Calculations on HfSn3O8 in R-3m with PBE yield a hole mass (harmonic mean over directions) of 1.469 m_e.
Calculations on PbWO5 in Pm with PBE yield a hole mass (harmonic mean over directions) of 1.919 m_e.
Calculations on Ta3VS10 in Amm2 with r²SCAN (remark: doubtful) yield a hole mass (harmonic mean over directions) of 0.778 m_e.
Calculations on O3-NaCoO2 in R-3m with GLLB-SC yield a hole mass (harmonic mean over directions) of 3.775 m_e.
Calculations on cubic LaAlO3 in Pm-3m (+3% uniaxial strain along [110]) with PBE+D3(BJ) yield a hole mass (harmonic mean over directions) of 0.874 m_e, an energy relative to the unstrained cell of 10.21 meV/atom and a uniaxial stress, positive in tension of 9.798 GPa.
With PBEsol, we obtain for a two-dimensional crystal of Sc2Se2Te (+3.6% biaxial strain in its plane) a hole mass (harmonic mean over directions) of 0.191 m_e, an energy relative to the unstrained cell of 19.17 meV/atom and a mean in-plane stress, positive in tension of 3.196 N/m.
Calculations on BaSrZr2O6 in Fm-3m with rSCAN (remark: doubtful) yield a hole mass (harmonic mean over directions) of 1.271 m_e.
With vdW-DF-cx, we obtain for LuScSi2O7 in C2 (+1.5% biaxial strain in the (001) plane) (remark: doubtful) a hole mass (harmonic mean over directions) of 2.946 m_e.
Calculations on BaAl2HfO6 in P4/mmm with LDA yield a hole mass (harmonic mean over directions) of 2.103 m_e.
With mBJ, we obtain for PbHgSSe in P3m1 a hole mass (harmonic mean over directions) of 0.873 m_e.
Calculations on In2SeS in P-6m2 with PBE+D3(BJ) yield a hole mass (harmonic mean over directions) of 0.165 m_e, a shear modulus (Hill average) of 16.09 GPa, a Young's modulus (Hill average) of 40.62 GPa, an elastic constant C11 of 69.31 GPa and an elastic constant C12 of 24.18 GPa.
Calculations on Cs2CdS2O6 in R-3m with PBE+D3(BJ) (remark: doubtful) yield a hole mass (harmonic mean over directions) of 5.461 m_e.
Calculations on LuGaO3 in P63/mmc (+2.25% shear strain between [0001] and [11-20]) with PBE yield a hole mass (harmonic mean over directions) of 1.183 m_e, an energy relative to the unstrained cell of 2.022 meV/atom and a shear stress of 2.325 GPa.
With r²SCAN, we obtain for CuSbI4 in P2/m (remark: doubtful) a hole mass (harmonic mean over directions) of 0.806 m_e.
Calculations on LiAg3Al4O8 in C2 with PBE yield a hole mass (harmonic mean over directions) of 4.209 m_e.
With PBEsol, we obtain for a two-dimensional crystal of GeSb2STe3 (-1.5% uniaxial strain in its plane, at right angles to a shortest lattice vector) (remark: doubtful: the k-points may have missed a band edge, or a crossing of bands) a hole mass (harmonic mean over directions) of 0.159 m_e.